Computed values

[DFT (r2SCAN)] Sn in No. 141: ε2 at 3 eV excluding the intraband (Drude) term = 5.6, ε2 at 5 eV excluding the intraband (Drude) term = 2.7
[DFT (r2SCAN)] SrAg2Si2 in I4/mmm: ρλ figure of merit along the worst transport axis = 17.5 ×10⁻¹⁶ Ω m²
[DFT (r2SCAN)] RhLiRb2F6 in No. 166: heat of formation = -2.67 eV/atom
[r²SCAN+U+rVV10] Mn2BiNaCl8 in No. 10: conduction-band effective mass along the [10−1] axis = 0.29 m₀, conduction-band effective mass at 3° from [101] = 5.7 m₀, electron mass parallel to the b-axis = 22 m₀
[DFT (r2SCAN)] In3AuMg12 in No. 123: per-atom electron population of the occupied Au(5d) states = 9.8, mean energy of the filled gold 5d states measured from the Fermi level = -4.99 eV, per-atom electron population of the occupied In(5s) states = 1.7, mean energy of the filled indium 5s states measured from the Fermi level = -5.60 eV, per-atom electron population of the occupied In(5p) states = 3.6, mean energy of the filled indium 5p states measured from the Fermi level = -2.50 eV
[DFT (r2SCAN)] SnZrSc3 in No. 11: per-atom electron population of the occupied Sc(3d) states = 1.9, mean energy of the filled scandium 3d states measured from the Fermi level = -1.21 eV, per-atom electron population of the occupied Zr(4d) states = 3.2, mean energy of the filled zirconium 4d states measured from the Fermi level = -1.20 eV, per-atom electron population of the occupied Sn(5s) states = 1.4, mean energy of the filled tin 5s states measured from the Fermi level = -7.93 eV
[r²SCAN+rVV10] C4H6FN3Zn in No. 122: nearest-neighbour C–H distance = 1.09 Å, nearest-neighbour C–N distance = 1.32 Å, nearest-neighbour Zn–F distance = 1.99 Å
[DFT (r2SCAN)] FrSeF6 in No. 166: Vzz(Fr) = 2.39 ×10²¹ V/m², asymmetry parameter of the electric field gradient at Fr = 0.12, Vzz(Se) = -0.23 ×10²¹ V/m², asymmetry parameter of the electric field gradient at Se = 0.00, Vzz(F) = 20.5 ×10²¹ V/m², asymmetry parameter of the electric field gradient at F = 0.05
[r²SCAN+U shifted to the HSE06 gap] Co3FeP4O16 in No. 6: direct absorption onset at α = 1 μm⁻¹ = 2.87 eV, computed absorption edge offset above Eg = 0.04 eV, direct absorption onset at α = 10 μm⁻¹ = 3.10 eV, coefficient of direct absorption for 589 nm light = 0.00 per μm, ideal solar cell efficiency for a 0.5 μm thick absorber with direct absorption only = 6.0 %
[DFT (r2SCAN)] IrRh2La3 in No. 12: ε2 at 0.5 eV excluding the intraband (Drude) term = 38, ε2 at 0.75 eV excluding the intraband (Drude) term = 28, ε2 at 1 eV excluding the intraband (Drude) term = 19, ε2 at 1.25 eV excluding the intraband (Drude) term = 19, ε2 at 1.5 eV excluding the intraband (Drude) term = 19, ε2 at 2 eV excluding the intraband (Drude) term = 14
[DFT (r2SCAN)] Nb2ZrBaO8 in No. 164: C11 = 115 GPa, C12 = 69.8 GPa, C13 = 34.4 GPa, C33 = 93.4 GPa, C44 = 19.1 GPa, C14 = 4.4 GPa
[r²SCAN shifted to the HSE06 gap] SrSO4 in No. 181: ordinary refractive index at 589 nm = 1.52, nc(589 nm) = 1.56; vs lab value: SrSO4 (celestine): refractive index 1.624 (at 589 nm, orthorhombic); SrSO4 (celestite, Pnma): refractive index 1.63 (at 589 nm)
[DFT (r2SCAN)] Ba2IrCuGa6 in R-3m: heat of formation = -0.45 eV/atom
[hybrid DFT (HSE06)] CsPuSnCl6 in C2: computed Eg = 3.47 eV
[DFT (r2SCAN)] PdCuSe2 in No. 2: intensity reflection coefficient at 450 nm = 40 %, intensity reflection coefficient at 550 nm = 43 %, intensity reflection coefficient at 633 nm = 43 %, intensity reflection coefficient at 650 nm = 44 %
[r²SCAN+SOC] SrThNb2O8 in I-4: spin splitting of the valence band = 95 meV, CB spin splitting = 0.00 meV